RuCp2 adsorbed on a free sheet of graphene, not dissociated, surface concentration 0.77E14 cm-2 | r2SCAN+rVV10 | min. nonbonded d(H···C), H in adsorbate, C in surface 2.79 Å
4H-SiC in P63mc, vacancy of C next to a vacancy of Si, 4H polytype, charge 0, spin 1, on the hexagonal site of Si and the quasi-cubic site of C, about Cs symmetry, nucleus: C with 4 Si at 1.88 to 1.91 Å, 2.97 Å from the atom with the most spin, mean of 2 alike | HSE (remark: the ground state is unsure) | A_iso(¹³C) 6.46 MHz | ¹³C anisotropic hyperfine parameter b (A∥ = a + 2b) 1.55 MHz | N↑ − N↓ in the atom's Voronoi cell 0.027 electrons | l = 0 projected spin population in the atom's PAW sphere 0.002 electrons | integrated p spin density inside the atomic PAW sphere 0.015 electrons
lanthanum-doped Al0.75Sc0.25N, hexagonal BN-like polymorph with planarity enforced, 8.33% cation-site doping, in-plane cell vectors of the wurtzite phase's (0001) plane scaled by +3% biaxial strain, one special quasi-random Al32Sc12La4N48 cell | LDA (remark: not checked against measurements) | a-axis lattice parameter 3.370 Å | unit-cell edge c 4.447 Å
gas-phase dipolar dissociation e⁻ + Ru(CO)(PH3) → Ru(PH3)⁻ + CO⁺ + e⁻ | r2SCAN-D4//ωB97X-D3(BJ) (remark: not checked against measurements; a ground state's spin is unsure) | thermodynamic threshold energy at 0 K 15.51 eV
the gas-phase reaction PI2 → PI + I | CCSD(T)//PBE0-D3(BJ) | BDE_298 189.6 kJ/mol
dissociative electron capture by gaseous SbH2(SH) to give SbH(SH)⁻ and atomic hydrogen | r2SCAN-D4//ωB97X-D3(BJ) (remark: not checked against measurements) | thermodynamic threshold energy at 0 K 1.16 eV
Th at the Σ3 (112)[1-10] symmetric tilt grain boundary in fcc Ir, one solute atom per 0.72 nm² | r²SCAN (remark: not checked against measurements) | free-surface segregation energy, ΔE_seg^FS, relative to substitutional solute in bulk Ir, with the solute where cleavage leaves it (negative = segregation favored) -4.28 eV
antipolar orthorhombic (Pbca) Hf0.5Zr0.5O2 doped with 12.5 cat.% Ga, charge-compensated by oxygen vacancies on 3.12% of the O sites, fully relaxed, single Hf14Zr14Ga4O62 SQS | HSE06 on r2SCAN+rVV10 geometries (remark: not checked against measurements) | calculated band gap (counting any defect levels) 5.44 eV
interfacial diffusion of H along the Ti-terminated Rh(111)–TiN(111) coincidence boundary, 16:13 coincidence cell, rotation angle 13.9°, TiN strained by -0.4% and -0.4% | r²SCAN (remark: this method missed its lab check; an idealized interface) | sum of migration energy along [-101] and any defect formation energy 0.51 eV | sum of migration energy along [1-21] and any defect formation energy 0.51 eV | activation energy difference relative to bulk diffusion, along the easiest direction 0.13 eV | activation enthalpy of s·δ·Dgb relative to volume diffusion, lowest-energy direction -0.19 eV
amorphous InGaZnO4 of low density (4.75 g/cm³), O atom (bonded to 1 In and 2 Ga; to 2 In and 1 Ga without the defect; 3.74 Å from the defect) at interstitial H (charge +1; as a hydroxyl; nearest metals Ga at 2.2 Å, Zn at 2.3 Å, Zn at 2.4 Å, In at 3.1 Å and Ga at 3.1 Å) | r²SCAN (remark: such values missed their lab check; a learned potential made the glass; includes a lasting rearrangement of the glass) | nuclear quadrupole coupling constant C_Q of ¹⁷O 5.50 MHz | quadrupolar asymmetry parameter ηQ 0.74
pristine anatase TiO2(101), ordered monolayer of the phosphonic acid C12H11O3P (R-PO(OH)2 → RPO3H* + H*, R = biphenyl-4-yl, H* on a surface anion), surface density 5.17 molecules per nm², 2 in each cell | rev-vdW-DF2 (remark: not every molecule is bonded to the surface; protons moved, so the layer isn't quite the equation's product) | mean molecule–substrate bond count 1 per molecule | average distance from the adsorbate's O to the surface Ti atoms it is bonded to 2.04 Å
RuO2⁺ + Br + 2e⁻ channel in electron ionization of gaseous RuO2Br | r2SCAN-D4//ωB97X-D3(BJ) (remark: not checked against measurements) | thermodynamic threshold energy at 0 K 12.96 eV
fluorinated β-Ga2O3(010), with 2.9 terminal F and 8.7 bridging F per nm², etch step *GaF3 + HF(g) → *GaF3-F + H (on 1 O) (HF splitting its H-F bond), 1.37 nm² surface cell | transition-state theory on HSE06-D3(BJ)//r2SCAN+rVV10 (remark: not checked against measurements; the surface is metastable, as it has a lower form) | log10 of the elementary-step rate per free surface site in s⁻¹ from the gas at p = 1 Torr and T = 600 °C 2.9 | log10(k/s⁻¹) for barrier crossing from the adsorbed state at 25 °C -4.7 | log10(k/s⁻¹) for barrier crossing from the adsorbed state at 250 °C 3.0 | log10(k/s⁻¹) for barrier crossing from the adsorbed state at 600 °C 7.1
tetragonal rutile SnO2, W-for-Sn substitution, total magnetic moment 0 μB for q = +2 and 1 μB for q = +1 | HISS + one-dimensional multiphonon theory with HSE06 coupling (remark: such values missed their lab check badly, and real capture can be far faster) | direct nonradiative multiphonon electron capture cross section at T = 300 K, initial charge state +2 1.2e-14 cm²
amorphous In-Ga-Zn-O (In:Ga:Zn = 4:1:1), In atom (bonded to 5 O; to 6 O without the defect; 2.26 Å from the defect) at an O vacancy (charge 0; the missing O was bonded to 2 In and 2 Ga; nearest metals Ga at 1.5 Å, Ga at 1.7 Å, In at 2.3 Å, In at 2.4 Å and Ga at 3.4 Å) | r²SCAN (remark: not checked against measurements; a learned potential made the glass; the structure isn't a minimum in HSE06; with the core hole its sign may differ) | initial-state contribution to the In 1s binding energy shift from the average over In atoms in the defect-free film -0.03 eV | initial-state In 1s core-level binding energy shift relative to the same atom in the defect-free structure 0.30 eV
post-reaction complex for the gas-phase ligand metathesis MoO2F2 + Al(CH3)3 → MoO2(CH3)F + Al(CH3)2F, calculated as a singlet | PW6B95-D3(BJ)//ωB97X-D3(BJ) (remark: not checked against measurements) | ΔH_298 with respect to the isolated reactants -190.9 kJ/mol
Si–O bond scission in aqueous Si(OH)2F-OSi(OH)3, a molecular model of SiO2, by H2O with the aid of H3PO4, plus 3 explicit H2O, etchant conc. 1 M, proceeding associatively | ωB97M-V/SMD//B3LYP-D4 (remark: this method missed its lab check; in ωB97M-V/SMD it lies below a neighboring minimum, so is no barrier from that side) | G(TS2, 2 H transfers) − G(separated reactants) at 25 °C 48.9 kJ/mol | Gibbs free energy of TS3 (Si-O bond cleavage) relative to the separated reactants at 25 °C 48.5 kJ/mol
aqueous conversion of [Hg(C3H4N2)(H2O)5]²⁺ (distorted octahedral, singlet, ligand bound by 1 ring N, protonated at ring N) to [Hg(C3H4N2)(H2O)3]²⁺ (seesaw, singlet, ligand bound by 1 ring N, protonated at ring N), balanced by liquid water; ligand, in any protonation state: pyrazole | r2SCAN-D4/SMD//B3LYP-D4 with no outer waters (remark: not checked against measurements) | standard-state Gibbs free energy change (25 °C) 5.9 kJ/mol
non-crystalline In-Zn oxide of metal composition In:Zn = 1:3, O atom (neighbours Zn at 1.91 Å (which has 4 O), Zn at 1.98 Å (4 O), Zn at 1.99 Å (5 O), Zn at 2.05 Å (5 O); 3.42 Å from the defect) at an O vacancy (charge +1; the missing O was bonded to 1 In and 3 Zn; nearest metals Zn at 1.9 Å, Zn at 1.9 Å, Zn at 2.5 Å, In at 2.6 Å and In at 3.3 Å) | r²SCAN (remark: a learned potential made the glass; it may ionize in a larger cell; this form is never the stable one in HSE06) | site-projected s spin magnetisation (PAW sphere) 0.004 electrons | p component of the local spin magnetization in the PAW sphere 0.030 electrons
diamond cubic Si in Fd-3m, Ge on Si's site next to interstitial C, charge +1, spin 1/2, about Cs symmetry, nucleus: Ge with 4 Si at 2.41 to 2.50 Å, part of the defect, 3.81 Å from the atom with the most spin | PBEsol on HSE06 geometries (remark: sensitive to the k-mesh; the isotropic part lacks core polarization) | a_iso(⁷³Ge) 0.95 MHz | ⁷³Ge axial hyperfine parameter b (defined by A∥ = a + 2b) 0.04 MHz
interstitial H in amorphous In-Zn oxide (In:Zn = 5:1), 174-atom sample no. 2, Fermi level at the conduction band minimum, against ½H2 | r²SCAN (remark: a learned potential made the glass; the activation energy is too high, to judge by measurements) | E_f + Em (lowest formation energy, long-range migration barrier), q = +1 -0.57 eV
the gas-phase dissociation SiCl2(NiPr2)⁺ → SiCl2 + NiPr2⁺ (rearranged) | ωB97M-V//ωB97X-D3(BJ) (remark: not checked against measurements) | dissociation energy at 0 K 0.85 eV
zinc-blende GaP in F-43m, vacancy on the Ga sublattice, in the q = -3 charge state | r²SCAN | average Bader charge of 4 P atoms 2.1 Å from the defect center -0.67 e | average Bader charge of 6 Ga atoms 3.7 Å from the defect center 0.77 e | average Bader charge of 6 Ga atoms 3.8 Å from the defect center 0.77 e
an extra Mo atom in organosilicate glass (SiCOH) with CH2 as a quarter of its bridges, Fermi level at mid-gap | HSE06 on r2SCAN geometries (remark: not checked against measurements; the glass is a bond-switching model; no lower charge was tried) | q of the most stable charge state 1 e